{"formula": "Ga2AlB3N6", "sg": "P3m1", "xc": "GGA-PBE", "reciprocal of the direction-averaged inverse hole effective mass [m_e]": 0.684}
{"formula": "reidite (ZrSiO4)", "sg": "I41/a", "xc": "GGA-PBEsol", "reciprocal of the direction-averaged inverse hole effective mass [m_e]": 1.471}
{"formula": "cubic AlSb", "xc": "GGA-PBEsol", "reciprocal of the direction-averaged inverse hole effective mass [m_e]": 0.177, "lab value": "hole mass = 0.4 m_e (zincblende, 300 K)"}
{"formula": "ordered Nb0.5Ta0.5Mo", "sg": "Fm-3m", "xc": "PET-OMat-S (machine-learned potential)", "lowest optical-branch frequency at the BZ center (negative for an imaginary mode) [1/cm]": 178.1}
{"formula": "MnP-type PdSi", "sg": "Pnma", "xc": "r²SCAN", "density of states within about 0.2 eV of the Fermi energy [states/eV per atom]": 0.258}
{"formula": "ordered GaTe0.5Se0.5", "sg": "R3m", "case": "pressurized to 3 GPa", "xc": "PBE+D3(BJ)", "ΔV/V0 [%]": -7.625}
{"formula": "wurtzite CdO", "xc": "LDA", "remark": "doubtful", "single-crystal elastic constant C44 [GPa]": 16.49, "isotropic Poisson ratio (VRH)": 0.436, "aggregate compressional wave velocity VP [km/s]": 4.386, "transverse sound velocity vt of the polycrystalline aggregate [km/s]": 1.474, "Debye temperature derived from elastic moduli [K]": 198.9, "lab value": "CdO (NaCl type, Fm-3m): Debye temperature = 255 K (298 K, diffraction, X-ray Debye-Waller factors)"}
{"formula": "Mg2CuZnO4", "sg": "P4mm", "xc": "GGA-PBEsol", "density of states within about 0.2 eV of the Fermi energy [states/eV per atom]": 0.209, "DOS spin polarization near EF [%]": -38.83, "largest single-site spin moment (m_max) [μB]": 0.459}
{"formula": "LaYAlGaO6", "sg": "R3", "case": "biaxial ε∥ = -1.5%, (0001) plane", "xc": "PBE0@PBE", "calculated lowest direct band-gap energy E_dir [eV]": 7.433}
{"formula": "CoAl7", "sg": "P2/m", "case": "biaxial ε∥ = +1.5%, (001) plane", "xc": "GGA-PBEsol", "density of states within about 0.2 eV of the Fermi energy [states/eV per atom]": 0.465, "energy relative to the unstrained structure [meV atom⁻¹]": 2.631, "mean in-plane normal stress in the tension-positive convention [GPa]": 2.165}
{"formula": "MoReSTe3", "sg": "P3m1", "xc": "rev-vdW-DF2", "heat of formation [eV/atom]": -0.14}
{"formula": "TaMo2CN2", "sg": "Cm", "xc": "PET-OMat-S (machine-learned potential)", "incompressibility [GPa]": 348}